Within r²SCAN+U, triclinic Np$_3$O$_{10}$U$_2$ in P$\bar{1}$ is found to have an electron density of states mass of 5.1 m_e, an effective density of conduction states at 300 K of 2.9e+20 per cm³, a distance to the next conduction band of its spin of 0.00 eV, a distance to the conduction bottom of the other spin of 0.85 eV, a hole mass of 10 m_e and a hole density of states mass of 4.6 m_e. Within DFT (r2SCAN), Ta3WMo4 in P4/mmm is found to have a states at the Fermi level of 0.50 per eV per atom. monoclinic CoO$_4$Pt in P2$_1$/c was studied in r²SCAN+U, where its states at the Fermi level equals 0.36 per eV per atom. orthorhombic Ag$_5$AlSc$_6$ in Cmmm was studied in DFT (r2SCAN), where its absorption of a small sphere in water (400 to 700 nm) equals 25 μm²/μm³ and its absorption of a small sphere in water (700 to 1350 nm) equals 9.5 μm²/μm³. orthorhombic MgSb in Pnma was studied in r²SCAN+rVV10, where its formation energy equals -0.31 eV/atom. BaCO3 in Pmmn was studied in DFT (r2SCAN), where its electron mass (along b) equals 1.8 m_e, its electron mass (along c) equals 2.0 m_e and its electron mass (along a) equals 2.2 m_e. cubic CaO$_6$PoRa$_2$ in Fm$\bar{3}$m was studied in r²SCAN + SOC, where its valence spin splitting equals 0.00 meV, its valence spin splitting coefficient α equals 0.00 eV Å, its conduction spin splitting equals 0.00 meV and its conduction spin splitting coefficient α equals 0.00 eV Å. Within hybrid DFT (HSE06), cubic CoH$_6$MgNa in F$\bar{4}$3m is found to have a calculated least direct gap of 4.66 eV and a calculated band gap with spin-orbit coupling of 4.41 eV. Within r²SCAN+U, Sr₂Pb₂ErCu₃O₈ in P4/mmm is found to have a volume of 14.2 Å³/atom. triclinic K$_2$Co(SeO$_4$)$_2$·2H$_2$O in P$\bar{1}$ was studied in hybrid DFT (HSE06), where its calculated band gap equals 4.62 eV. monoclinic IrO$_6$ScSr$_2$ in C2/m was studied in DFT (r2SCAN), where its states at the Fermi level per eV per atom of its element (Sr 4d) equals 0.044, its states at the Fermi level per eV per atom of its element (Sc 3d) equals 0.081, its states at the Fermi level per eV per atom of its element (Ir 5d) equals 1.56 and its states at the Fermi level per eV per atom of its element (O 2p) equals 0.17. hexagonal BeSb$_2$Ti$_6$ in P$\bar{6}$2m was studied in DFT (r2SCAN), where its mean Bader basin volume (Ti) equals 13.4 Å³, its mean Bader basin volume (Be) equals 16.2 Å³ and its mean Bader basin volume (Sb) equals 29.6 Å³. hexagonal CSbY$_2$ in P6$_3$/mmc was studied in DFT (r2SCAN), where its nearest neighbours (Y–C) equals 2.52 Å and its nearest neighbours (Y–Sb) equals 3.22 Å. rhombohedral SeY$_2$Zn$_2$ in R$\bar{3}$m was studied in DFT (r2SCAN), where its elastic constant (C11) equals 122 GPa, its elastic constant (C12) equals 62.5 GPa, its elastic constant (C13) equals 52.7 GPa, its elastic constant (C33) equals 106 GPa, its elastic constant (C44) equals 52.8 GPa and its elastic constant (C14) equals -12.1 GPa. Tl2MnZr2Se6 in C2/m was studied in r²SCAN+rVV10, where its field gradient Vzz (Tl) equals -8.52 ×10²¹ V/m², its field gradient's asymmetry (Tl) equals 0.28, its field gradient Vzz (Mn) equals -0.58 ×10²¹ V/m², its field gradient's asymmetry (Mn) equals 0.14, its quadrupole coupling size (Mn) equals 4.61 MHz and its highest NQR line (Mn) equals 1.38 MHz. Within DFT (r2SCAN), monoclinic Ba$_2$Co$_5$P$_4$ in C2/m is found to have an electrons per atom (filled shells, Ba 5p) of 6.0, a band centre from the Fermi level (filled shells, Ba 5p) of -13.66 eV, an electrons per atom (filled shells, Co 3d) of 8.0, a band centre from the Fermi level (filled shells, Co 3d) of -2.02 eV, an electrons per atom (filled shells, P 3p) of 4.0 and a band centre from the Fermi level (filled shells, P 3p) of -4.31 eV. Sr3Tl5 in Cmcm was studied in DFT (r2SCAN), where its shear modulus equals 9.3 GPa, its Young's modulus equals 25.3 GPa, its Poisson ratio equals 0.36, its density equals 8.25 g/cm³, its hydrostatic bulk modulus equals 30.3 GPa and its universal anisotropy index equals 4.5. Within r²SCAN+rVV10, monoclinic Nb$_2$S$_2$Se$_4$Ta in Cm is found to have a field gradient Vzz (Ta) of -16.6 ×10²¹ V/m², a field gradient's asymmetry (Ta) of 0.14, a quadrupole coupling size (Ta) of 1271 MHz and a highest NQR line (Ta) of 272 MHz. orthorhombic Mg$_6$Pt in Cmcm was studied in DFT (r2SCAN), where its absorption of a small sphere in water (400 to 700 nm) equals 14 μm²/μm³ and its absorption of a small sphere in water (700 to 1350 nm) equals 2.5 μm²/μm³. Within r²SCAN+rVV10, monoclinic K$_6$OS$_6$Si$_2$ in P2$_1$/c is found to have an elastic constant (C11) of 38.1 GPa, an elastic constant (C12) of 15.9 GPa, an elastic constant (C13) of 19.4 GPa, an elastic constant (C22) of 45.4 GPa, an elastic constant (C23) of 14.3 GPa and an elastic constant (C33) of 56.2 GPa. LaRhP2 in R-3m was studied in DFT (r2SCAN), where its elastic constant (C11) equals 249 GPa, its elastic constant (C12) equals 85.8 GPa, its elastic constant (C13) equals 81.0 GPa, its elastic constant (C33) equals 173 GPa, its elastic constant (C44) equals 78.8 GPa and its elastic constant (C14) equals 40.6 GPa. Within r²SCAN+rVV10, Fr2Ag2HfSe4 in C222 is found to have a formation energy of -1.12 eV/atom. monoclinic S$_2$Se$_3$SnY$_6$ in C2/m was studied in DFT (r2SCAN), where its colour CIELAB (L*) equals 63, its colour CIELAB (a*) equals 3, its colour CIELAB (b*) equals 7 and its colour CIELAB (C*) equals 8. Within r²SCAN+rVV10, orthorhombic AuIn$_2$Se in Cmc2$_1$ is found to have a plasma frequency of 3.52 eV, a rms Fermi velocity of 9.09 ×10⁵ m/s, a resistivity times mean free path of 40.0 ×10⁻¹⁶ Ω m², a lowest plasma frequency of 1.00 eV, a highest plasma frequency of 5.57 eV and a resistivity times mean free path along best axis of 16.9 ×10⁻¹⁶ Ω m².